DFT results

Formula, Space group, Method, Valence-band separation Ev1 − Ev2 [eV]
ZrP2S7, Fddd, r2SCAN+rVV10, 0.02
C12H10Br2N2Zn, P-1, r2SCAN+rVV10, 0.17
LaInS2, R3m, r2SCAN+rVV10, 1.45
C15H18N2O, P1, r2SCAN+rVV10, 0.11
C14H32N6, P-1, r2SCAN+rVV10, 0.00
C24H14O, P21, r2SCAN+rVV10, 0.00
Ba3GeSe5, Pnma, r2SCAN+rVV10, 0.00
C14H12N4O3, P-1, r2SCAN+rVV10, 0.09
C6H6N10O10, P2_1/c, r2SCAN+rVV10, 0.00
RaZnH4, Pnma, r²SCAN, 0.00
Pb7TeO13, R3m, r²SCAN, 0.03
Sr4Se3S, R-3m, r2SCAN+rVV10, 0.00
CuCoHfS4, Imma, r²SCAN, 0.00
CaP4, P2_1/c, r²SCAN, 0.80
SrZnAsBr, R-3m, r2SCAN+rVV10, 0.00
C15H18O3S, P21, r2SCAN+rVV10, 0.00
Rb3HgGe2Br9, P-3m1, r2SCAN+rVV10, 1.37
Y2Ge2O7, P-1, r²SCAN, 0.05
Cs3LaSm2S6, C2/m, r2SCAN+rVV10, 0.00
KSnCl3, R3c, r2SCAN+rVV10, 0.61
C3H5N5O, P21/c, r2SCAN+rVV10, 0.00
KSeH, P2_1/m, r2SCAN+rVV10, 0.00
NaCa2TcH6, Fm-3m, r²SCAN, 0.00
NaSrYCl6, P-31c, r2SCAN+rVV10, 0.01